Computed values

initially bare monoclinic HfO2(-111), after adding 10.7 HCl per nm², one impact of a neutral 25 eV Ar atom, incident along the normal, on a line that passes 1.65 Å from Cl 1.4 Å below the top and 0.67 Å from H 4.0 Å below the top, slab at 0 K, depths below the host's highest atom, negative above it; r²SCAN molecular dynamics (remark: the total energy wasn't well conserved; one trajectory, not a mean); instantaneous projectile kinetic energy (t = 1.2 fs) 25.01 eV; instantaneous projectile kinetic energy (t = 7.1 fs) 24.97 eV; instantaneous projectile kinetic energy (t = 13 fs) 24.82 eV; instantaneous projectile kinetic energy (t = 18.9 fs) 24.50 eV; instantaneous projectile kinetic energy (t = 24.9 fs) 24.29 eV; instantaneous projectile kinetic energy (t = 30.9 fs) 24.41 eV
amorphous GaZnO_x (Ga/Zn = 1/5), Zn atom (bonded to 3 O and 1 H; to 4 O without the defect; 1.71 Å from the defect) (the higher in shift of 2 such) at an O vacancy holding two H (charge 0; as two H on metals; the missing O was bonded to 1 Ga and 3 Zn; nearest metals Ga at 1.8 Å, Zn at 2.0 Å, Zn at 2.7 Å, Zn at 2.8 Å and Zn at 3.1 Å); r²SCAN (remark: not checked against measurements; a learned potential made the glass; with the core hole its sign may differ); initial-state zinc 1s core-electron binding energy minus its mean value in the film without defects 0.62 eV; initial-state Zn 1s core-level binding energy shift relative to the same atom in the defect-free structure 0.74 eV
diamond cubic Si, Pd$_{\mathrm{i}}$, neutral; HSE06 (remark: rough, as an atom is too loosely held to be harmonic); k$_{stretch}$(Pd–Si) for the 4 nearest Si atoms 4.1 eV/Å²; bond-stretching force constant k between Pd and its 5th through 10th closest Si atoms 1.0 eV/Å²
surface reaction NH$_{3}$(ads) + F(ads) → NH$_{2}$(ads) + HF(ads) on Ru(0001) bearing 11.8 preadsorbed F per nm², 1.02 nm² cell; r²SCAN+rVV10//rev-vdW-DF2 (remark: the same calculation in rev-vdW-DF2 missed its lab check on clean surfaces' barriers); activation barrier with respect to the separately adsorbed reactants 1.53 eV
surface reaction SiIOCH(CH$_{3}$)$_{2}$* → CH$_{3}$CH(CH$_{3}$)O* + SiI* on C54 TiSi$_{2}$(131) (Si/Ti termination, a < b < c setting); r²SCAN+rVV10//rev-vdW-DF2 (remark: the same calculation in rev-vdW-DF2 missed its lab check); E$_{TS}$ − E$_{IS}$, with the adsorbed reactant as initial state 0.48 eV
isolated W_ad on Al(111) (biaxial tension, ε = 1.5%); transition-state theory on r²SCAN+rVV10 (remark: not checked against measurements; the prefactor is assumed, and may be tenfold off); surface-diffusion hop rate per path, lowest-barrier direction, 25 °C 3.7e+06 s⁻¹; surface-diffusion hop rate per path, lowest-barrier direction, 100 °C 8.3e+07 s⁻¹; surface-diffusion hop rate per path, lowest-barrier direction, 250 °C 3.1e+09 s⁻¹; surface-diffusion hop rate per path, lowest-barrier direction, 400 °C 2.5e+10 s⁻¹
amorphous multicomponent oxide with In, Ga and Zn cations in a mole ratio of 3:1:1, O atom (bonded to 3 In and 1 Zn at 1.97 to 2.21 Å), defect-free, quenched sample 7; HSE06 on r²SCAN geometries (remark: such values missed their lab check; a learned potential made the glass); oxygen-17 quadrupolar coupling C_Q 2.80 MHz
wurtzite AlN (P63mc), Y on Al's site next to interstitial H, charge 0, spin 1/2, about Cs symmetry, nucleus: N with 4 Al at 1.89 to 1.93 Å and 1 H at 2.04 Å, 2.04 Å from the atom with the most spin, mean of 2 alike; HSE06 (remark: this charge is never the stable one); isotropic hyperfine parameter A$_{iso}$ of ¹⁴N 16.2 MHz; ¹⁴N anisotropic hyperfine constant b (A∥ = a + 2b) 4.71 MHz; ¹⁴N quadrupole coupling constant e²qQ/h 0.31 MHz; η 0.47; atomic spin population (Voronoi partitioning) 0.086 electrons; atomic s spin population ρ$_{s}$ (PAW sphere) 0.007 electrons
wurtzite GaN (P6$_{3}$mc, No. 186), Li$_{\mathrm{Ga}}$–Mn$_{\mathrm{Ga}}$, charge 0, spin 1, about Cs symmetry, nucleus: Mn with 4 N at 1.71 to 1.84 Å, part of the defect and with the most spin; r²SCAN on HSE06 geometries; atomic spin population (Voronoi partitioning) 1.947 electrons
thermal ALD of CuAl2 on Al/Cu-terminated θ-CuAl2(101) from Cu(P(CH3)3)Cp, then Al(CH3)2Cl, then H2, doses: 10 Pa for 2 s then 100 Pa for 10 s then 100 Pa for 10 s, with 5 s purges; a mean-field microkinetic model on r²SCAN+rVV10//rev-vdW-DF2 (worse than guessing on published processes) (remark: this model missed its lab check; the precursor already loosens a ligand as it lands; the model has no sink for the precursor's carbon, so any that stays limits growth; saturation is unsure, as dense layers rebuild the surface; growth, off the film's composition, with solid C favoured; the amount may depend on the film's assumed reach; the co-reactant alone keeps depositing its own metal); net Al growth per cycle at 200 °C 6.3 atoms/nm²; net Cu growth per cycle at 200 °C 12 atoms/nm²
Pd on W's site in amorphous Ta40W35Si25, mean over sites; r²SCAN (remark: a learned potential made the glass); Bader charge on the Pd atom -1.05 e; V$_{Bader}$(Pd) 17.6 Å³; Pd magmom 0 Bohr magnetons; separation of the palladium atom from its closest neighbor 2.41 Å
HfZrO4 (Pc), vacancy of O next to a vacancy of Zr, on the O site with 2 Hf + 1 Zr neighbours at a mean 2.11 Å, net spin 1 μB at charge +1 and 0 μB at charge 0, in a metastable form at charge 0; HSE06 (remark: the host also self-traps holes; such energies were too low in their lab check); E$_{em}$^vert (h⁺ capture, initial q = 0) 0.06 eV; vertical valence-band-to-defect transition energy, initial charge +1 3.19 eV
α-quartz SiO$_{2}$(0001) with 9.7 Q2 silanols (OH groups) per nm², etch step (*O)2Si(OH)2 + HF(g) + NH3(g) → (*O)SiF(OH)2 + *OH + NH3(g) (HF breaking the Si-O back bond, with NH3 as the proton's relay), 1.44 nm² cell; rev-vdW-DF2//r²SCAN+rVV10 (remark: not checked against measurements; a proton is already shared or passed in the adsorbed state); E$_{coads}$ of both molecules before reaction (negative if bound) -1.35 eV
initially clean Mo(110) with 21.5 H atoms added per nm², recoil ejection of H from the surface, kick along the outward normal to the H atom, which has 2 H-Mo bonds to the surface and is outermost, 0.84 nm² cell at 0 K, one trajectory after a recoil of 2.728 eV; r²SCAN molecular dynamics; magnetic moment from the spin density inside the H's atomic spheres at a simulation time of 2.45 fs 0.00 Bohr magnetons; magnetic moment from the spin density inside the H's atomic spheres at a simulation time of 5.54 fs 0.00 Bohr magnetons; magnetic moment from the spin density inside the H's atomic spheres at a simulation time of 10.3 fs 0.31 Bohr magnetons; magnetic moment from the spin density inside the H's atomic spheres at a simulation time of 17.54 fs 0.36 Bohr magnetons; magnetic moment from the spin density inside the H's atomic spheres at a simulation time of 25.28 fs 0.38 Bohr magnetons
4-layer GaSe with AbbA CaaC AccA CbbC stacking, sites lettered from the bottom, anions in capitals; LDA (remark: not checked against measurements); distance between neighboring atomic planes at the interface of layers 1 and 2 from the bottom 3.098 Å; distance between neighboring atomic planes at the interface of layers 2 and 3 from the bottom 3.146 Å; distance between neighboring atomic planes at the interface of layers 3 and 4 from the bottom 3.098 Å
CH$_{2}$C(O)CHC(CH$_{2}$)O on the (100) surface of rhodium; rev-vdW-DF2 (remark: this method missed its lab check); energy of formation from CH$_{4}$(g), H$_{2}$O(g) and H$_{2}$(g) 3.90 eV